First-principles data

1. RbNaS (P4/nmm), cadmium on the sodium site (Cd_{Na}), 1/8 substitution: WC (remark: doubtful: it includes the strain energy of another functional's geometry) substitutional energy 1.90 eV
2. NbReS4 (P-1), V substituting for Nb, 1 in 6: r2SCAN+D3(BJ) (remark: doubtful: the cells may differ in a second way, such as a distortion that only some of them made, so their differences needn't come from the stated change) substitutional energy 0.45 eV